LAK run on orthorhombic AlPtLu (space group Pnma), r2SCAN structure, axes b < a < c finished: areal ballistic conductance for transport normal to the (111) plane = 0.437 ×10¹⁵ S/m²
r2SCAN+rVV10 run on clean AlN(101̄0) surface, etch step SOCl2(g) → Cl (on 1 Al) + SOCl (on 1 Al and 1 N) (SOCl2 breaking its S-Cl bond), 0.93 nm² cell finished: position of the slab's highest filled level prior to reaction, with the vacuum level set to zero = -5.84 eV, E_LUMO (slab, before reaction, vs. vacuum) = -2.73 eV, Δμ⊥ per cell (initial surface → adsorbed products, outward positive) = -0.44 e Å
r2SCAN+rVV10 run on Bi adatom on a free-standing 1T-TiS₂ monolayer containing a single top-layer S vacancy, where it lands from below finished: q_Bader(Bi) = 0.76 e, m_Hirshfeld(Bi) = 0.06 Bohr magnetons, spin moment of the whole cell (N↑ − N↓) = 2.99 Bohr magnetons, minimum Bi–S distance = 2.54 Å, minimum Bi–Ti distance = 3.10 Å
PBEsol ΔSCF on r2SCAN+rVV10 geometries run on bare Al(111) slab, surface Al atom (bonded to 9 Al, and to Cl of the adsorbate; 0.1 Å above the adsorbate-free surface's top heavy atom; one of 2 alike) beside intact adsorbed BCl3, coverage 0.91 per nm² (remark: its lab check passed, but had no case like this) finished: BE(Al 2p3/2) relative to the Fermi edge with single-line experimental calibration = 73.03 eV, Al 2p3/2 core-level shift with respect to the substrate line = 0.39 eV
PBEsol on r2SCAN geometries run on hexagonal zirconium boride (space group P6/mmm), Ruᵢ defect (remark: not checked against measurements; may not be converged with the cell's size; it pushes an atom of B off its site) finished: solution energy of Ru relative to bulk Ru = 9.03 eV
DFT (r2SCAN) run on oxygen interstitial defect in amorphous In-Ga-Zn oxide of metal composition In:Ga:Zn = 1:3:6, charge 0, as a peroxide ion, with O bonded to Ga at 1.92 Å, Zn at 2.23 Å, and O bonded to Ga at 1.92 Å, Ga at 1.94 Å (remark: a learned potential made the glass) finished: distance between the two bonded oxygen atoms = 1.478 Å, highest harmonic vibrational frequency of the defect atoms (host fixed) = 901 cm^-1, mean q_Bader of that O = -0.71 e
CCSD(T)//ωB97X-D3(BJ) run on gas-phase dissociative electron attachment e⁻ + AlH(NEt2) → AlH + NEt2⁻ (remark: not checked against measurements) finished: thermochemical threshold Eth(0 K) = 1.72 eV
r2SCAN-D4//ωB97X-D3(BJ) run on gas-phase DEA reaction CH₂Br₂ + e⁻ → CHBr₂ + H⁻ (remark: not checked against measurements) finished: thermochemical threshold Eth(0 K) = 3.21 eV
r2SCAN-D4/SMD//B3LYP-D4 with 12 explicit outer waters run on acid dissociation [Ca(NH₃)(H₂O)₇]²⁺ ⇌ [Ca(NH₃)(OH)(H₂O)₅]⁺ + H₂O + H⁺ in water (remark: the same calculation in ωB97M-V/SMD missed its lab check; the method's mean absolute error on like measurements is 2.6 log units) finished: −log₁₀ Ka (T = 25 °C) = 8.9
r2SCAN+rVV10 run on β-Si₃N₄(0001) terminated with 6.0 Cl/nm² and 6.0 NH/nm², reaction Cl* + SiMe3(NMe2) → NMe2* + SiMe3Cl (SiMe3(NMe2) = (dimethylamino)trimethylsilane), 1.50 nm² cell finished: interatomic distance across the newly formed N–Si bond in the relaxed product = 1.71 Å
harmonic transition-state theory on rev-vdW-DF2 run on CH₃C(CH₂)O(a) → CH₃CCH₂(a) + O(a) on the Mo(110) facet (remark: this method missed its lab check on barriers) finished: log₁₀ of the forward rate constant kf (s⁻¹) at 200 °C = 7.1, log₁₀ of the forward rate constant kf (s⁻¹) at 300 °C = 8.2, log₁₀ of the forward rate constant kf (s⁻¹) at 400 °C = 9.0, log₁₀(k_−1/s⁻¹), reverse step, per site with θ = 1 for each reacting adsorbate, T = 300 °C = -6.0
HISS + transition-state theory with a kT/h prefactor run on Ge dangling bond backed by two Si and one Ge near the interface of SiO₂ on relaxed Si₀.₂₅Ge₀.₇₅(001), 1.4 Å into the Si0.25Ge0.75 from interface 1, total charge +1, reaction: Ge-H + H in a bond of the channel → bare Ge + H2 (remark: one path at one site in one model; the same calculation in HSE06 missed its lab check) finished: log10 of the ZPE-corrected reverse rate constant in s⁻¹ at 125 °C = 1.5, log10 of the ZPE-corrected reverse rate constant in s⁻¹ at 400 °C = 6.4
RPBE on r2SCAN geometries run on Al on Ti's site in amorphous Ru50Ti50, mean over sites (remark: not checked against measurements; a learned potential made the glass; only 1 site gave a value) finished: substitution energy with bulk Al and bulk Ti as reference states = -0.27 eV
r2SCAN+rVV10 run on monoclinic (P21/c) ZrO2 with Mn on 3.12% of the cation sites and compensating vacancies on 1.56% of the O sites, stress-free, one quasi-random Zr31MnO63 cell finished: β = 99.2 °, volume per cation = 35.09 Å³, total spin magnetic moment per cell, from a ferromagnetic starting configuration = 5 Bohr magnetons
hybrid DFT (HSE06) run on substitutional N on the O site in amorphous In-Zn-O (In:Zn = 1:5), mean over sites (remark: a learned potential made the glass; not checked against measurements, and a related check on crystals missed) finished: (+1/-1) charge transition level above the VBM = 1.46 eV
rev-vdW-DF2//r2SCAN+rVV10 run on amorphous HfO₂ with 6.7 OH per 100 Å² of surface, reaction O-H* + Hf(NMe2)4 → O-Hf(NMe2)3* + HNMe2 (Hf(NMe2)4 = tetrakis(dimethylamido)hafnium) at a full inhibitor layer of benzenethiol (bound by PhSH + OH* → C6H5S* + H2O; 4.2 per nm²), less one molecule per cell,, 1.19 nm² cell (remark: not checked against measurements; a surface atom is drawn up, over an unknown barrier; one patch of a glass that a learned potential made) finished: ΔE_rxn (separated reactants → adsorbed products) = -0.41 eV